With r2SCAN+rVV10, we obtain for the etch step (*N)2(*NH)Si(OH) + HF(g) + H2O(g) → (*N)2SiF(OH)···*NH2 + H2O(g) (HF adding across the Si-N back bond (to *NH), with H2O as the proton's relay) on β-phase Si3N4 (0001) surface functionalized with NH2 at 6.0 groups/nm² and NH at 6.0 groups/nm² (1.50 nm² surface cell) (remark: this method missed its lab check on barriers; a better way to the gas may need less) an overall energy barrier (largest increase from any state to a subsequent one, including desorption) of 1.93 eV.

Calculations on a C atom (bonded to 2 C and N, and to Ir of the surface) of intact adsorbed aniline on bare Ir(111) (coverage 0.98 per nm²) with r2SCAN on r2SCAN+rVV10 geometries yield a ground-state QTAIM charge of C of 0.19 e, a final-state partial charge on C from Bader analysis, including the charge of the core hole of -0.80 e and a Bader electrons gained by the adsorbate upon core-hole creation (overestimates the charge transfer) of 0.91.

With HSE06 ΔSCF on r2SCAN+rVV10 geometries, we obtain for an O atom (in OH; bonded to H, and to Al of the surface; accepting an H bond from O) of reacted H2O (split into OH (on Al) and H (on O)) on clean amorphous Al2O3 (0.90 nm⁻² coverage) (remark: not checked against measurements; one small patch, and a learned potential made the glass; other products may be lower) an O 1s binding energy shift relative to O bonded to 2 H in gas-phase H2O of -2.06 eV.

Calculations on Li-substituted wurtzite ZnO, 8.33% on cation sites, with 4.17% of O sites vacant to compensate (unstressed single-domain crystal, disorder represented by a single Zn44Li4O46 quasirandom cell) with r²SCAN (remark: not checked against measurements) yield a piezoelectric stress coefficient e33 of 1.25 C/m2, a piezoelectric stress coefficient e31 of -0.54 C/m2, a piezoelectric stress coefficient e15 of -0.45 C/m2 and a substrate-clamped piezoelectric coefficient (e31,f) of -1.17 C/m2.

Calculations on the reaction Si-H* + HfCl4 → Si-HfCl3* + HCl (ligand exchange on a hydrogen-ended surface) on 4H-SiC(0001), with one H on each top Si atom (0.98 nm² surface cell) with rev-vdW-DF2//r2SCAN+rVV10 (remark: not checked against measurements; on the hexagonally stacked one of this polytype's two terraces) yield an activation barrier from the adsorbed state of 2.72 eV, an apparent activation energy (TS relative to the separated reactants) of 2.42 eV, an E_a,rev (from adsorbed products) of 0.49 eV and an overall energy barrier including desorption (largest rise from any state to a later one) of 2.72 eV.

Calculations on a Si atom (bonded to 2 Si at 2.35 to 2.36 Å and 1 Ge at 2.37 Å; 2.3 Å from the defect's centre; 3.4 Å into the Si0.75Ge0.25 from the interface) at a Si vacancy (charge -1; spin moment 1 μB; 4.8 Å into the Si0.75Ge0.25 from the interface) in a stack of SiO2-capped Si0.75Ge0.25(001) pseudomorphically strained to silicon with HSE06 ΔSCF (remark: atoms' shifts narrowly missed their lab check; one small model of the interface; the alloy is an ordered stand-in; the mean of any spin-split line; includes a move of the unpaired electrons, which photoemission may not show; the frozen core made Si's shifts 12% too large in test molecules; not converged with the cell's size) yield a Si 2p binding energy shift with respect to the same atom without the defect of -1.02 eV.

With r²SCAN, we obtain for an O atom (bonded to 1 Ga and 2 Zn at 1.88 to 1.93 Å) in amorphous Ga-Zn-O with Ga:Zn = 5:1 (quenched structure 1, no defects) (remark: such values missed their lab check; a learned potential made the glass) a ¹⁷O C_Q of 5.38 MHz and a quadrupolar asymmetry parameter η_Q of 0.50.

Calculations on InAs (F-43m) at 6.25% Bi occupancy of the As site (1.1×10²¹ Bi atoms per cm³) (periodic impurity array (q = 0), undoped r2SCAN+rVV10 latt. params., w/o SOC) with HSE06 on r2SCAN geometries (remark: not checked against measurements) yield a number of free carriers per dopant atom in the host bands of 0.00, a theoretical intrinsic band gap of the host material of 0.377 eV and a theoretical bandgap from the top of the filled bands to the bottom of the empty bands in the doped cell, on the sampled k-mesh of 0.302 eV.

Calculations on an interstitial O2 molecule in 1:1:2 amorphous In-Ga-Zn oxide (ratio In:Ga:Zn) with r²SCAN (remark: a learned potential made the glass; not checked against measurements, and a related check on crystals missed) yield a standard deviation over sites beside voids of the effective correlation energy U of 0.35 eV.

Calculations on gaseous WF2Cl (name: chlorodifluorotungsten) with r2SCAN-D4//ωB97X-D3(BJ) (remark: not checked against measurements; a ground state's spin is unsure) yield an adiabatic ionisation potential (AIP) of 8.25 eV.

Calculations on the reaction Si-O + NH3 → Si-NH2 + H-O of one molecule with one Si-O bond in Si2N2O (amorphous) (single typical site: bond length 1.61 Å, Si under attack with 3 O and 1 N neighbors, departing O with 2 Si neighbors and a bond angle of 122°) with r2SCAN+rVV10 (remark: a learned potential made the glass; other bonds change too; the attacked bond doesn't fully break) yield a zero-point contribution to the energy of reaction (referenced to the isolated molecule and pristine glass) of 0.12 eV.

Calculations on polar orthorhombic (Pca21) HfO2 ((111) film at +1% biaxial strain, lowest unconstrained path found for polarization reversal in 32 formula units) with GGA-PBEsol (remark: not checked against measurements) yield a ferroelectric switching barrier of 59.2 meV per formula unit.